Simulation summary

compound & case & method & remark & result \\
\hline
an O dangling bond (backed by one Si) with added CH3 near the interface of SiO2 on Si(001) (model 2) & 3.8 Å into the amorphous SiO2 from interface 2 & hybrid DFT (HSE06) & one site in one model & net spin moment, q = 0 0.00 μ_B \\
Al vacancy near the interface of Al0.5Ga0.5N strained in-plane to the GaN(0001) lattice & in Al0.5Ga0.5N, 1.0 Å from interface 2 (GaN (000-1), N face, against Al0.5Ga0.5N), 4 N neighbours & hybrid DFT (HSE06) & one site in one model & net spin moment, q = -1 2 μ_B; minimum N–N distance across the vacancy (q = -1) 3.45 Å; largest Hirshfeld atomic magnetic moment, on N, in charge state -1 0.73 μ_B \\
near-interface oxygen interstitial in a-Al2O3/ML-MoS2 & 0.2 Å into the monolayer MoS2 from interface 1, bonded to 1 S at charge 0, bonded to 1 Al + 1 S at charge -2 & HSE06+D3(BJ) & one site in one model & net spin moment, q = -2 0.00 μ_B; d(O–S), shortest bond of the O atom, q = -2 1.534 Å; IAO charge of the O atom, charge state -2 -0.83 e \\
an adatom of Ni on free-standing monolayer MoS2 (2H) under 4% biaxial tension & - & hybrid DFT (HSE06) & such sites, shapes and spins missed their lab check & total spin moment, charge state +1 1 μ_B; nearest-neighbour Ni–S distance in charge state +1 2.26 Å; height of the Ni atom above the outermost atomic plane (q = +1) 1.19 Å; Ni Bader charge, charge state +1 0.64 e; total spin moment, charge state 0 0.0 μ_B; nearest-neighbour Ni–S distance in charge state 0 2.13 Å \\
nitrogen vacancy near the interface of (0001)-oriented Al0.25Ga0.75N with Al2O3 & 0.9 Å into the Al0.25Ga0.75N from interface 2 (N-face (000-1) Al0.25Ga0.75N against Al2O3), site bonded to 1 Al + 3 Ga & hybrid DFT (HSE06) & one site in one model; the defect moves or rebonds away from this site & net spin moment, q = +3 0.00 μ_B; minimum Ga–Ga distance across the vacancy (q = +3) 3.19 Å \\
an O vacancy with added N near the interface of monoclinic HfO2(001) on amorphous SiO2 & 2.5 Å into the monoclinic HfO2 from interface 1 & hybrid DFT (HSE06) & one site in one model & net spin moment, q = +4 1 μ_B; d(N–O), shortest bond of the N atom, q = +4 1.319 Å; IAO charge of the N atom, charge state +4 0.09 e; largest Hirshfeld atomic magnetic moment, on N, in charge state +4 0.49 μ_B \\
P atom on the Si site of a Si dangling bond backed by three N, near the interface of Si3N4 on the polar faces of GaN & 5.1 Å into amorphous Si3N4 from interface 2 (N face, (000-1), of GaN) & hybrid DFT (HSE06) & one site in one model & net spin moment, q = 0 0.00 μ_B; d(P–N), shortest bond of the P atom, q = 0 1.676 Å; IAO charge of the P atom, charge state 0 0.98 e \\
a regular As-As bond with added O near the interface of Al2O3 on As-terminated GaAs(001) & 1.0 Å into the GaAs from interface 1, the upper As-terminated (001) face of GaAs against Al2O3 & hybrid DFT (HSE06) & one site in one model; the passivant doesn't stay bonded at the defect; the defect moves or rebonds away from this site & net spin moment, q = 0 0.00 μ_B; d(O–Al), shortest bond of the O atom, q = 0 1.701 Å; IAO charge of the O atom, charge state 0 -0.89 e \\
N on Si's site with added H near the interface of nitrided SiO2 on 4H-SiC(11-20) & d = 2.3 Å into 4H-SiC from interface 1 & hybrid DFT (HSE06) & one site in one model; the passivant doesn't stay bonded at the defect & net spin moment, q = 0 0.00 μ_B \\